Crystal; System; Functional; Remark; Result
monoclinic HfO2; substitutional manganese on the hafnium site, charge +1, spin 2, about C1 symmetry, nucleus: O with 3 Hf at 2.05 to 2.14 Å, 5.19 Å from the atom with the most spin; r2SCAN on HSE06 geometries; the ground state is unsure; net spin within the atom's Voronoi cell 0.100 electrons
non-crystalline SiO2 with 4.1 surface OH groups per square nanometer; "reaction [CHO2]* + HfCl4 → Cl* + [CHO2]HfCl3 at a full inhibitor layer of HCOOH (bound by HCOOH + OH* → CHO2* + H2O; 4.1 per nm²), 1.45 nm² cell, gas at 10 Pa"; transition-state theory on ωB97M-V//r2SCAN+rVV10; "not checked against measurements; from a constrained structure, not a true saddle; one patch of a glass that a learned potential made; the slab has a lower form; with estimated vibrations"; "activation energy for reaction out of the adsorbed state from the Arrhenius equation at 250 °C 1.38 eV; log10 of the rate constant from the adsorbed state in s⁻¹ at 250 °C -0.2; common logarithm of the rate coefficient for the reverse process (per second) at 250 °C 4.7; log10 of the reaction probability at 250 °C -4.7"
InGaZnO4 in the amorphous phase; "O atom (bonded to 1 Ga and 2 Zn; 2.93 Å from the defect) at an O vacancy holding one H (charge -1; as H on metal; the missing O was bonded to 1 In and 3 Zn; nearest metals Zn at 1.7 Å, Zn at 1.9 Å, Zn at 2.6 Å, In at 3.1 Å and Ga at 3.3 Å)"; HSE06 on r2SCAN geometries; "such values missed their lab check; a learned potential made the glass; metals trap two of the electrons, and in HSE06 such forms are almost never as stable as charge +1"; electric quadrupole coupling constant C_Q of the O-17 nucleus 4.89 MHz
clean Ru(0001) surface; "reaction RuCpEt(CO)2 → C9H9O2Ru* + H* (by C-H scission; RuCpEt(CO)2 = dicarbonyl(cyclopentadienyl)(ethyl)ruthenium), 1.01 nm² cell"; r2SCAN+rVV10; "this method missed its lab check on barriers; a lower path may exist"; "activation barrier relative to the adsorbed state 0.19 eV; TS energy relative to separated reactants -3.04 eV"